Calculated properties

With r2SCAN meta-GGA, we obtain for Rb₂Mg₂PBi (space group P4mm) (fixed K₂Mg₂PBi cell) a mean distance to the nearest neighbour of 3.009 Å and a mean distance from the Rb site to its first shell of neighbours of 3.709 Å. Calculations on TaNbCu₃Al₃ (space group P4mm) with rev-vdW-DF2 yield a computed band gap of 0.00 eV. With r²SCAN+SOC, we obtain for BaAuIn₃ (space group I4mm) a volume of 27.7 Å³ per atom. With r2SCAN meta-GGA, we obtain for Sn₃InN (space group Pm-3m) a formation energy of 0.53 eV per atom.